First-principles data

formula  method  remark  result
PbBr$_{2}$(100) [Pnma]/MgTa$_{2}$O$_{6}$(100) [P4$_{2}$/mnm] junction  r2SCAN+rVV10 with HSE06 band edges  this method missed its lab check  conduction band offset E$_{c}$(PbBr$_{2}$) − E$_{c}$(MgTa$_{2}$O$_{6}$) 0.27 eV
Ga$_{2}$O$_{3}$(0001) [R$\bar{3}$c]/PbS(111) [Fm$\bar{3}$m] junction  r2SCAN+rVV10 with HSE06 band edges  this method missed its lab check  conduction band offset E$_{c}$(Ga$_{2}$O$_{3}$) − E$_{c}$(PbS) 0.77 eV
GaAs(111)B [F$\bar{4}$3m]/AlP(111)A [F$\bar{4}$3m] junction, fit 3  r2SCAN+rVV10  not checked against measurements  conduction band offset E$_{c}$(GaAs) − E$_{c}$(AlP) 0.12 eV
TlI(111) [Cmcm]/NaHoS$_{2}$(0001) [R$\bar{3}$m] junction  r2SCAN+rVV10 with HSE06 band edges  4f levels left out; this method missed its lab check  conduction band offset E$_{c}$(TlI) − E$_{c}$(NaHoS$_{2}$) -0.56 eV
BiNbO$_{4}$(010) [Pnna]/Al$_{6}$Ge$_{5}$(10$\bar{1}$1) [R$\bar{3}$c] junction  r2SCAN+rVV10 with HSE06 band edges  this method missed its lab check  conduction band offset E$_{c}$(BiNbO$_{4}$) − E$_{c}$(Al$_{6}$Ge$_{5}$) 0.33 eV
I41/amd BaCu2O2(100) on R-3m GeSb2Te4(0001)  r2SCAN+rVV10 with HSE06 band edges  this method missed its lab check  conduction band offset E$_{c}$(BaCu$_{2}$O$_{2}$) − E$_{c}$(GeSb$_{2}$Te$_{4}$) 1.85 eV
BiCuS$_{2}$(100) [Pnma]/Te(10$\bar{1}$0) [P3$_{1}$21] junction  r2SCAN+rVV10 with HSE06 band edges  this method missed its lab check  conduction band offset E$_{c}$(BiCuS$_{2}$) − E$_{c}$(Te) 0.40 eV
I-42d CuAlTe2(110) on Pna21 BiInO3(010)  r2SCAN+rVV10 with HSE06 band edges  -  conduction band offset E$_{c}$(CuAlTe$_{2}$) − E$_{c}$(BiInO$_{3}$) 0.43 eV
Bi$_{12}$SiO$_{20}$(110) [I23]/Si(111) [Fd$\bar{3}$m] junction  r2SCAN+rVV10 with HSE06 band edges  -  conduction band offset E$_{c}$(Bi$_{12}$SiO$_{20}$) − E$_{c}$(Si) 0.27 eV
AlInAs$_{2}$(001) [P$\bar{4}$m2] [zincblende (100)]/MgGeP$_{2}$(001) [I$\bar{4}$2d] junction  HSE06  not checked against measurements  conduction band offset E$_{c}$(AlInAs$_{2}$) − E$_{c}$(MgGeP$_{2}$) -0.15 eV
Pb$_{2}$ZrTiO$_{6}$(100) [I4mm] [perovskite (110)]/SrBiO$_{3}$(010) [P2$_{1}$/c] junction  r2SCAN+rVV10 with HSE06 band edges  this method missed its lab check  conduction band offset E$_{c}$(Pb$_{2}$ZrTiO$_{6}$) − E$_{c}$(SrBiO$_{3}$) 1.29 eV
Fm-3m PbS(100) on R3m BaTiO3(11-20)  r2SCAN+rVV10 with HSE06 band edges  this method missed its lab check  conduction band offset E$_{c}$(PbS) − E$_{c}$(BaTiO$_{3}$) -0.44 eV
CuCl(110) [F$\bar{4}$3m]/SiGe(110) [F$\bar{4}$3m] junction  r2SCAN+rVV10 with HSE06 band edges  this method missed its lab check  conduction band offset E$_{c}$(CuCl) − E$_{c}$(SiGe) -0.96 eV
Pb$_{2}$ZrTiO$_{6}$(110) [I4mm] [perovskite (100)]/GaAs(100) [F$\bar{4}$3m] junction  r2SCAN+rVV10 with HSE06 band edges  this method missed its lab check  conduction band offset E$_{c}$(Pb$_{2}$ZrTiO$_{6}$) − E$_{c}$(GaAs) -0.04 eV
InGaN$_{2}$(010) [Pmc2$_{1}$] [wurtzite (10-10)]/BiVO$_{4}$(010) [Pbcn] junction  r2SCAN+rVV10 with HSE06 band edges  this method missed its lab check  conduction band offset E$_{c}$(InGaN$_{2}$) − E$_{c}$(BiVO$_{4}$) -0.11 eV
P4/nmm BaZrN2(001) on Pa-3 PtAs2(100)  r2SCAN+rVV10 with HSE06 band edges  this method missed its lab check  conduction band offset E$_{c}$(BaZrN$_{2}$) − E$_{c}$(PtAs$_{2}$) 0.22 eV
Immm Na2PtO2(001) on Fm-3m PbTe(100)  r2SCAN+rVV10 with HSE06 band edges  this method missed its lab check  conduction band offset E$_{c}$(Na$_{2}$PtO$_{2}$) − E$_{c}$(PbTe) 2.19 eV
CaCrO$_{4}$(101) [I4$_{1}$/amd]/PtAs$_{2}$(110) [Pa$\bar{3}$] junction  r2SCAN+rVV10 with HSE06 band edges  this method missed its lab check  conduction band offset E$_{c}$(CaCrO$_{4}$) − E$_{c}$(PtAs$_{2}$) 0.03 eV
Fm-3m SrCl2(111) on Fm-3m PbS(111)  r2SCAN+rVV10 with HSE06 band edges  this method missed its lab check  conduction band offset E$_{c}$(SrCl$_{2}$) − E$_{c}$(PbS) 2.42 eV
PtO$_{2}$(110) [Pnnm]/PbSe(100) [Fm$\bar{3}$m] junction  r2SCAN+rVV10 with HSE06 band edges  this method missed its lab check  conduction band offset E$_{c}$(PtO$_{2}$) − E$_{c}$(PbSe) 0.73 eV
ScAlCO(01$\bar{1}$2) [R$\bar{3}$m]/Bi$_{4}$Si$_{3}$O$_{12}$(100) [I$\bar{4}$3d] junction  r2SCAN+rVV10 with HSE06 band edges  this method missed its lab check  conduction band offset E$_{c}$(ScAlCO) − E$_{c}$(Bi$_{4}$Si$_{3}$O$_{12}$) -0.95 eV
Sn$_{2}$S$_{3}$(101) [Pnma]/Bi$_{2}$O$_{2}$Se(103) [I4/mmm] junction  r2SCAN+rVV10 with HSE06 band edges  this method missed its lab check  conduction band offset E$_{c}$(Sn$_{2}$S$_{3}$) − E$_{c}$(Bi$_{2}$O$_{2}$Se) 1.04 eV
P-4m2 AlInP2(112) [zincblende (110)] on F-43m SiGe(110), fit 2  r2SCAN+rVV10  not checked against measurements  conduction band offset E$_{c}$(AlInP$_{2}$) − E$_{c}$(SiGe) 0.28 eV
Bi$_{2}$SiO$_{5}$(100) [Cmc2$_{1}$]/MnTiO$_{3}$(01$\bar{1}$2) [R$\bar{3}$] junction  r2SCAN+rVV10 with HSE06 band edges  this method missed its lab check  conduction band offset E$_{c}$(Bi$_{2}$SiO$_{5}$) − E$_{c}$(MnTiO$_{3}$) -0.76 eV
GeSb$_{2}$Te$_{4}$(0001) [R$\bar{3}$m]/Xe(111) [Fm$\bar{3}$m] junction  r2SCAN+rVV10 with HSE06 band edges  this method missed its lab check  conduction band offset E$_{c}$(GeSb$_{2}$Te$_{4}$) − E$_{c}$(Xe) -3.43 eV
MgSiAs$_{2}$(001) [I$\bar{4}$2d]/Ge(100) [Fd$\bar{3}$m] junction, fit 2  HSE06  this method missed its lab check  conduction band offset E$_{c}$(MgSiAs$_{2}$) − E$_{c}$(Ge) -0.03 eV
Bi$_{2}$Se$_{3}$O$_{10}$(100) [C2/c]/HoN(100) [Fm$\bar{3}$m] junction  r2SCAN+rVV10 with HSE06 band edges  4f levels left out; this method missed its lab check  conduction band offset E$_{c}$(Bi$_{2}$Se$_{3}$O$_{10}$) − E$_{c}$(HoN) 0.84 eV
ZnSiAs$_{2}$(101) [I$\bar{4}$2d]/AgGaS$_{2}$(101) [I$\bar{4}$2d] junction  r2SCAN+rVV10 with dielectric-dependent hybrid r2SCAN band edges  this method missed its lab check  conduction band offset E$_{c}$(ZnSiAs$_{2}$) − E$_{c}$(AgGaS$_{2}$) -0.01 eV
Pb$_{2}$ZrTiO$_{6}$(100) [I4mm] [perovskite (110)]/Sr$_{2}$Ta$_{2}$O$_{7}$(010) [Cmcm] junction  r2SCAN+rVV10 with HSE06 band edges  this method missed its lab check  conduction band offset E$_{c}$(Pb$_{2}$ZrTiO$_{6}$) − E$_{c}$(Sr$_{2}$Ta$_{2}$O$_{7}$) 0.51 eV
PbS(110) [Fm$\bar{3}$m]/LiB$_{3}$O$_{5}$(100) [Pna2$_{1}$] junction  r2SCAN+rVV10 with HSE06 band edges  this method missed its lab check  conduction band offset E$_{c}$(PbS) − E$_{c}$(LiB$_{3}$O$_{5}$) -3.19 eV
P21/c Bi2O3(010) on C2/c LuNbO4(010)  r2SCAN+rVV10 with HSE06 band edges  this method missed its lab check  conduction band offset E$_{c}$(Bi$_{2}$O$_{3}$) − E$_{c}$(LuNbO$_{4}$) 0.07 eV
SrZnO$_{2}$(001) [Pnma]/Bi$_{2}$O$_{3}$(010) [P2$_{1}$/c] junction  r2SCAN+rVV10 with HSE06 band edges  this method missed its lab check  conduction band offset E$_{c}$(SrZnO$_{2}$) − E$_{c}$(Bi$_{2}$O$_{3}$) 0.49 eV